1. NaBGeO4 (space group I-4): DFT-PBEsol V/N 11.5 A^3/atom
2. cubic FeBa₂H₆ (space group Fm3̄m): MS-B86bl (remark: doubtful) electron band mass 1.31 m_e
3. ZrRhBi (space group F-43m), +2% biaxial strain in the (001) plane: DFT-PBEsol lowest optical-branch frequency at the BZ center (negative for an imaginary mode) 148.6 cm⁻¹
4. monoclinic Li₃Cs₂I₅ (space group C2/m): DFT-PBEsol direction-averaged optical dielectric constant 3.425, zero-frequency electronic refractive index (directional average) 1.851
5. monoclinic NiPt₂Co (space group P2/m), +1.2% biaxial strain parallel to (001): DFT-r2SCAN unit cell dimension a 4.584 angstrom, b-axis lattice constant 2.741 angstrom, unit-cell edge length c 4.649 angstrom, theoretical density 15.41 g cm⁻³, nearest-neighbor distance averaged over all atoms 2.632 angstrom, d_min(Pt–first shell) 2.632 angstrom
6. trigonal V₂SSe₂Te (space group P3m1): r2SCAN+rVV10 (remark: doubtful: it includes the strain energy of another functional's geometry) enthalpy of formation -0.81 eV/atom
7. tetragonal HgCd₂MgTe₄ (space group P4̄2m), at p = 2 GPa: DFT-HSE06 relative volume change -4.503 %
8. cubic FeSi (iron monosilicide) (space group Pm3̄m), at p = 12 GPa: AM05 V/N 9.8 A^3/atom
9. rhombohedral GaAg₂NaCl₆ (space group R3): evGW0@r2SCAN theoretical E_g (direct) 4.684 eV
10. cubic Mn₃GaN (manganese gallium nitride) (space group Pm3̄m): DFT-r2SCAN enthalpy of formation -0.36 eV/atom
11. orthorhombic PtCa₂O₄ (space group Cmmm): DFT-HSE06 theoretical bandgap energy 3.10 eV
12. orthorhombic PtPdTiZrSi₂ (space group I2₁2₁2₁): PET-OMat-S (machine-learned potential) V/N 18.0 A^3/atom
13. tetragonal B₃N₂As (space group I4̄m2), at p = 7.5 GPa: HSE12s theoretical E_g (direct) 1.904 eV
14. rhombohedral NbLaCa₂O₆ (space group R3), at p = 4 GPa: DFT-HSE06 theoretical bandgap energy 5.32 eV
15. tetragonal GaTi₄Ge (space group P4/mmm): DFT (LDA) D(E) averaged from about 0.2 eV below to about 0.2 eV above E_F 0.680 states/eV per atom
16. Zn2CdAl2 (space group I4/mmm), on the lattice of Zn2InAl2: vdW-DF-cx D(E) averaged from about 0.2 eV below to about 0.2 eV above E_F 0.410 states/eV per atom